Simulation summary

The reaction Ru(EtCp)2 → C14H17Ru* + H* (by C-H scission; Ru(EtCp)2 = bis(ethylcyclopentadienyl)ruthenium) at a full inhibitor layer of methanethiol (bound by MeSH → CH3S* + ½ H2; 6.3 per nm²) on clean ruthenium (0001) surface (1.57 nm² supercell) was studied in r²SCAN+rVV10 (remark: a spectator ligand has slipped on or left its metal; the inhibitors move aside, over an unknown barrier), where its reacting C-H distance at the transition state equals 1.59 Å, its reacting H-Ru distance at the transition state equals 1.69 Å and its reacting C-Ru distance at the transition state equals 2.25 Å.
Within r²SCAN+rVV10, the reaction Hf(NMe2)4 → C8H23HfN4* + H* (by C-H scission; Hf(NMe2)4 = tetrakis(dimethylamido)hafnium) at a full inhibitor layer of C6H6 (bound by C6H6 → C6H5* + ½ H2; 2.7 per nm²), less one molecule per cell, on clean tungsten (110) surface (1.48 nm² supercell) is found to have a reacting C-H distance at the transition state of 1.43 Å, a reacting H-W distance at the transition state of 1.82 Å and a reacting C-W distance at the transition state of 2.40 Å.
The reaction MoO2(acac)2 → C10H13MoO6* + H* (by C-H scission; MoO2(acac)2 = bis(acetylacetonato)dioxomolybdenum) at a full inhibitor layer of aniline (bound by aniline → C6H6N* + ½ H2; 2.6 per nm²) on bare Mo(110) (1.54 nm² cell) was studied in r²SCAN+rVV10, where its reacting C-H distance at the transition state equals 1.70 Å, its reacting H-Mo distance at the transition state equals 2.24 Å and its reacting C-Mo distance at the transition state equals 3.80 Å.
Within r²SCAN+rVV10, the reaction Hf(NMe2)4 → C8H23HfN4* + H* (by C-H scission; Hf(NMe2)4 = tetrakis(dimethylamido)hafnium) at a full inhibitor layer of benzotriazole (bound by benzotriazole → C6H4N3* + ½ H2; 4.7 per nm²), less one molecule per cell, on clean copper (111) surface (1.48 nm² supercell) (remark: the inhibitors move aside, over an unknown barrier) is found to have a reacting C-H distance at the transition state of 1.73 Å, a reacting H-Cu distance at the transition state of 2.82 Å and a reacting C-Cu distance at the transition state of 4.02 Å.
The reaction Mo(C6H6)2 → C12H11Mo* + H* (by C-H scission, on the surface's metal atoms) at a full inhibitor layer of bis(dimethylamino)dimethylsilane (bound by SiMe2(NMe2)2 → SiC4H12N* + C2H6N*; 1.1 per nm²), less one molecule per cell, on bare TiN(100) surface (1.78 nm² supercell) was studied in r²SCAN+rVV10 (remark: its electronic state is in doubt), where its reacting C-H distance at the transition state equals 1.71 Å, its reacting H-Ti distance at the transition state equals 1.75 Å and its reacting C-Ti distance at the transition state equals 2.18 Å.